Simulation summary

| Compound | System | Functional | Remark | ²⁹Si A-tensor principal component of least magnitude [MHz] | ²⁹Si A-tensor principal component of second-largest magnitude [MHz] | Silicon-29 hyperfine interaction along the principal axis of strongest coupling [MHz] |
|---|---|---|---|---|---|---|
| Si-I | Hf in an interstitial position, charge +1, spin 3/2, about Td symmetry, nucleus: Si with 4 Si at 2.34 to 2.46 Å and 1 Hf at 2.80 Å, 2.8 Å from the atom with the most spin, mean of 6 alike | hybrid DFT (HSE06) | the isotropic part lacks core polarization | 3.84 | 3.91 | -8.27 |